Calculated properties

crystal; symmetry; theory; bulk modulus B_0 [GPa]
gallium arsenate (GaAsO₄); P2/c; r2SCAN+rVV10; 35